## amorphous InGaZnO4 (a-InGaZnO4), O atom (neighbours Ga at 1.81 Å (which has 4 O), Zn at 1.97 Å (5 O), In at 2.10 Å (4 O); 3.81 Å from the defect) at interstitial H (charge -1; as H on metal; nearest metals Ga at 1.8 Å, In at 2.0 Å, Zn at 2.3 Å, Ga at 2.9 Å and In at 3.2 Å)
r²SCAN results
remark: not checked against measurements; a learned potential made the glass; usually not the lowest form at this charge; includes a lasting rearrangement of the glass; without the cell's charged background, about 0.2 eV higher per unit of positive charge; with the core hole its sign may differ
O 1s BE shift (initial state only) vs. mean O BE of the defect-free film: -0.17 eV
change in the atom's initial-state O 1s binding energy on introducing the defect: -0.92 eV